{"formula": "hydroxylated m-ZrO2(-111) with 4.5 bridging OH per nm²", "case": "reaction O-AlMe(OiPr)* + H2O → O-Al(OH)(OiPr)* + CH4 (co-reactant's ligand exchange; following O-H* + AlMe2(OiPr) → O-AlMe(OiPr)* + CH4; the grafted Al is bonded to two O of the surface), 1.33 nm² cell", "xc": "r²SCAN+rVV10", "remark": "this method missed its lab check on barriers; a higher saddle may lie on the way; the barrier may be largely the molecule's release from another site", "E_act (adsorbed reactants → TS) [eV]": 1.28, "transition state energy ETS referenced to the non-interacting reactants [eV]": 0.02, "reverse barrier from the adsorbed products [eV]": 1.82}
{"formula": "(101)-oriented α-cristobalite SiO2 with 4.9 single surface silanol groups per square nanometer", "case": "etch step (*O)3SiF + HF(g) + H2O(g) → (*O)2SiF2 + *OH + H2O(g) (HF breaking the Si-O back bond, with H2O as the proton's relay; biaxially strained by -4%), 1.50 nm² cell", "xc": "rev-vdW-DF2//r²SCAN+rVV10", "remark": "r2SCAN+rVV10 missed its lab check on barriers", "E_act (adsorbed reactants → TS) [eV]": 1.38, "transition state energy ETS referenced to the free reactants [eV]": 0.16, "reverse barrier from the adsorbed products [eV]": 0.24}
{"formula": "clean wurtzite ZnO(10-10) surface", "case": "ligand transfer O* + POCl3 → O-POCl2* + Cl*, which hands Cl to a top Zn atom (originally bonded to 3 O), 1.34 nm² cell", "xc": "RPBE//r²SCAN+rVV10", "remark": "not checked against measurements", "E(TS) − E(adsorbed state) [eV]": 0.44, "apparent activation barrier relative to the separated reactants [eV]": 0.39, "energy barrier for the back reaction [eV]": 2.40}
{"formula": "GaN(10-10) surface passivated with one fluorine atom on every top-layer gallium and one hydrogen atom on every top-layer nitrogen", "case": "etch step *GaF + *N + HF(g) + HF(g) → *GaF-F + *N-H + HF(g) (HF splitting its H-F bond over GaF and N, with a second HF as the proton's relay), 0.99 nm² cell", "xc": "HSE06-D3(BJ)//r²SCAN+rVV10", "remark": "not checked against measurements; a higher saddle may lie on the way; a lower path may exist; the molecule first splits at other atoms; the saddle covers only a later part of the step", "E_act (adsorbed reactants → TS) [eV]": 2.16, "transition state energy ETS referenced to the free reactants [eV]": 1.20}
{"formula": "hydrogenated amorphous silicon, with 10% H (modelled as H12Si108)", "case": "reaction Si-H + NH3 → Si-NH2 + H2 of one molecule with one Si-H bond, at the bond with the lowest transition state found", "xc": "r²SCAN on r²SCAN+rVV10 geometries", "remark": "barely checked against measurements; a learned potential made the glass; probably about 0.2 eV too low, to judge by coupled cluster on molecules", "energy barrier relative to the most stable pre-reaction complex at the bond [eV]": 0.86}
{"formula": "amorphous Si3N4 slab bearing 4.3 NH2 and 4.3 NH per square nanometer of surface", "case": "etch step (*N)SiF3 + H2O(g) → *NH + SiF3(OH)(g) (H2O breaking the last Si-N back bond; once the site has reacted with 2 HF), at the Si that starts bonded to F at 1.58, F at 1.58, F at 1.58 and N at 1.67 Å, whose 1.67 Å bond breaks, 1.16 nm² cell", "xc": "rev-vdW-DF2//r²SCAN+rVV10", "remark": "r2SCAN+rVV10 missed its lab check on barriers; a lower path may exist; its edge-sharing tetrahedra may be unusually reactive; one patch of a glass that a learned potential made; one site of one small amorphous model; the surface is metastable, as it has a lower form", "E_act (adsorbed reactants → TS) [eV]": 1.26, "transition state energy ETS referenced to the free reactants [eV]": 0.84, "reverse barrier from the adsorbed products [eV]": 1.56}
{"formula": "otherwise H-terminated Ge(001)-(2×1)", "case": "reaction C2H5* → H* + C2H4(g) (β-hydride elimination; the group's β H atom goes to the Ge atom that bore the alkyl) at the two atoms of one dimer (Ge-C2H5 and Ge-H), 2.56 nm² cell", "xc": "ωB97M-V//r²SCAN+rVV10", "remark": "not checked against measurements; a lower path may exist; other bonds change too", "barrier height [eV]": 3.73, "reverse barrier from the adsorbed products [eV]": 1.13}
{"formula": "vitreous Ta2O5", "case": "reaction Ta-O + HBr → Ta-Br + H-O of one molecule with one Ta-O bond, at the bond with the lowest transition state found", "xc": "PBE0-D3(BJ) on r²SCAN+rVV10 geometries", "remark": "barely checked against measurements; a learned potential made the glass; probably about 0.2 eV too low, to judge by coupled cluster on molecules; the search is unsure in glasses with a metal; the molecule may have easier ways to react; the attacked bond doesn't fully break", "energy barrier relative to the most stable pre-reaction complex at the bond [eV]": 0.25}
{"formula": "clean Al(111)", "case": "reaction WCl4* → WCl3* + Cl* (further dissociation; following WCl5 → WCl4* + Cl*; the grafted W is bonded to four Al of the surface), 1.10 nm² cell", "xc": "rev-vdW-DF2//r²SCAN+rVV10", "remark": "not checked against measurements; a lower path may exist; the saddle may be that of another motion", "barrier height [eV]": 0.55, "activation energy for the back reaction [eV]": 0.01}
{"formula": "hydroxylated β-Ga2O3(010), with 5.8 terminal OH and 5.8 bridging OH per nm²", "case": "reaction OH* + MeOH → OMe* + H2O (surface group's replacement), 1.37 nm² cell", "xc": "r²SCAN+rVV10", "remark": "not checked against measurements; the barrier may be largely the molecule's release from another site", "barrier height referenced to the adsorbed state [eV]": 0.71, "relative energy of the transition state (zero = separated reactants) [eV]": -0.33, "reverse barrier from the adsorbed products [eV]": 0.31, "ΔE‡_overall, largest rise from any state to a subsequent one, desorption step included [eV]": 1.04}
{"formula": "hydroxylated α-Al2O3(0001) with 15.3 bridging OH/nm²", "case": "reaction O-H* + (O)2AlEt* → (O)3Al* + C2H6 (later ligand exchange; following O-H* + AlEt3 → O-AlEt2* + C2H6 and then O-H* + O-AlEt2* → (O)2AlEt* + C2H6; the grafted Al is bonded to two O and one OH of the surface), 1.37 nm² cell", "xc": "rev-vdW-DF2//r²SCAN+rVV10", "remark": "r2SCAN+rVV10 missed its lab check on barriers", "barrier height [eV]": 1.02, "reverse barrier from the adsorbed products [eV]": 1.30}
{"formula": "pristine (0001) facet of h-La2O3", "case": "ligand transfer O* + Hacac → O-H* + acac*, which hands acac to a top La atom (originally bonded to 6 O), 1.20 nm² cell", "xc": "rev-vdW-DF2//r²SCAN+rVV10", "remark": "not checked against measurements", "E(TS) − E(adsorbed state) [eV]": 0.05, "apparent activation barrier relative to the separated reactants [eV]": -0.84, "energy barrier for the back reaction [eV]": 0.64, "overall barrier (largest rise from any state to a later one) [eV]": 0.05}